DFT results

Calculations on MnCa2As2 (space group Cmc21, No. 36) with r²SCAN yield a VB1–VB2 splitting in the spin channel of the VBM of 0.01 eV.
With r²SCAN, we obtain for LiNpNSe (space group R-3m) a VB1–VB2 splitting in the spin channel of the VBM of 0.29 eV.
Calculations on PbAgF4 (space group I4/mcm, No. 140) with r²SCAN yield a VB1–VB2 splitting in the spin channel of the VBM of 0.00 eV.
With r²SCAN, we obtain for CuBaF4 (space group Cmc21, No. 36) a VB1–VB2 splitting in the spin channel of the VBM of 0.00 eV.
With r²SCAN, we obtain for OsHgCs2F6 (space group C2/m, No. 12) a VB1–VB2 splitting in the spin channel of the VBM of 1.99 eV and a separation of the valence-band edges of the two spin channels of 0.61 eV.
Calculations on InCrF4 (space group C2/c) with r²SCAN+U yield a VB1–VB2 splitting in the spin channel of the VBM of 1.95 eV.
Calculations on KMn3AlO8 (space group Cm) with r²SCAN+U yield a VB1–VB2 splitting in the spin channel of the VBM of 0.13 eV.
With r²SCAN+U, we obtain for alpha-CrPO4 a VB1–VB2 splitting in the spin channel of the VBM of 0.00 eV.
Calculations on Fe3MnCa4O10 (space group P21/c, No. 14) with r²SCAN+U yield a VB1–VB2 splitting in the spin channel of the VBM of 0.11 eV.
Calculations on Np2Li3CsS6 (space group C2/m, No. 12) with r²SCAN+rVV10 yield a VB1–VB2 splitting in the spin channel of the VBM of 0.24 eV.
Calculations on TiKF4 (space group Pnma, No. 62) with r²SCAN+U yield a VB1–VB2 splitting in the spin channel of the VBM of 0.00 eV.
With r²SCAN+U, we obtain for CoFeP2O8 (space group P21/m, No. 11) a VB1–VB2 splitting in the spin channel of the VBM of 0.01 eV.
Calculations on VCeLi2O4 (space group I-4m2, No. 119) with r²SCAN+U yield a VB1–VB2 splitting in the spin channel of the VBM of 0.05 eV.
Calculations on WCuO4 (space group P21/c, No. 14) with r²SCAN yield a VB1–VB2 splitting in the spin channel of the VBM of 0.00 eV.
Calculations on MnCa2P2 (space group Ibam, No. 72) with r²SCAN yield a VB1–VB2 splitting in the spin channel of the VBM of 0.07 eV.
Calculations on MgMnCm2O6 (space group P21/c, No. 14) with r²SCAN+U yield a VB1–VB2 splitting in the spin channel of the VBM of 0.00 eV.